DFT results

| compound | space group | system | theory | remark | result |
|---|---|---|---|---|---|
| hexagonal CdS | P63mc | wurtzite phase, under pure shear stress on the (0001) plane in the [2-1-10] direction | PBEsol | the same calculation in r2SCAN missed its lab check | ideal shear strength (ISS) taken as the first peak in true stress 2.76 GPa |
| GaN | P63mc | ordered alloy with Sc substituting for 1 of 6 Ga atoms, WZ structure, P31m Ga5ScN6 cell, charge state q = 0, (10-10)[-12-10] shear loading, other σ_ij = 0 | HSE06 on r2SCAN geometries | not checked against measurements; earlier instabilities weren't tested | theoretical strength in shear τ_th (estimated at the strain of the r²SCAN stress peak) 15.0 GPa |
| Ge | Fd-3m | ordered alloy with S substituting for 1 of 16 Ge atoms, electrically neutral F-43m cell of Ge15S, shear loading along [11-2] on (111), fully relaxed apart from the imposed shear | RPBE | not checked against measurements; earlier instabilities weren't tested | ideal shear strength (ISS) taken as the first peak in true stress 3.50 GPa; engineering shear strain at peak shear stress 26.5 %; solute-induced relative change in the ideal shear strength (ISS) of the host -29.2 % |
| SnS2 | P-3m1 | 1T polytype, in shear on (0001) along [2-1-10], other stresses relaxed | r2SCAN+rVV10 | this method missed its lab check; the indices depend on the axes' setting, which may be turned 180° about c from the usual one | ideal shear strength (ISS) taken as the first peak in true stress 0.44 GPa; theoretical shear strength normalised by the shear modulus 0.045 |
| cubic RhSi | P213 | B20 structure, shear strain on (001) in the [100] direction, with all other stresses relaxed | RPBE | the same calculation in r2SCAN missed its lab check | ideal shear strength (ISS) taken as the first peak in true stress 10.8 GPa |
| cubic CoSi2 | Fm-3m | fluorite structure, (110)[001] shear, other stress components relaxed | PBEsol | the same calculation in r2SCAN missed its lab check; in r2SCAN an instability sets in before the peak | ideal shear strength (ISS) taken as the first peak in true stress 20.1 GPa |
| hexagonal Si | P63/mmc | hexagonal-diamond structure, in shear on (10-10) along [-12-10], other stresses relaxed | PBEsol | the same calculation in r2SCAN missed its lab check | ideal shear strength (ISS) taken as the first peak in true stress 8.34 GPa |
| BN | P63/mmc | layered hexagonal structure, in shear on (0001) along [2-1-10], other stresses relaxed | rev-vdW-DF2 | the same calculation in r2SCAN+rVV10 missed its lab check | ideal shear strength (ISS) taken as the first peak in true stress 0.36 GPa |
| tetragonal Al3Ta | I4/mmm | D0₂₂, ideal shear in the (001)[010] system, relaxed (other stresses zero) | PBEsol | the same calculation in r2SCAN missed its lab check; in r2SCAN an instability sets in before the peak | ideal shear strength (ISS) taken as the first peak in true stress 17.8 GPa |
| orthorhombic Al3Ni | Pnma | cementite-type structure, axes c < a < b, in shear on (110) along [001], other stresses relaxed | PBEsol | the same calculation in r2SCAN missed its lab check | ideal shear strength (ISS) taken as the first peak in true stress 8.28 GPa |
| cubic Fe | Im-3m | pure shear stress on the (123) plane in the [11-1] direction | RPBE | the same calculation in PBEsol missed its lab check; functionals differ widely for this metal | ideal shear strength (ISS) taken as the first peak in true stress 8.49 GPa |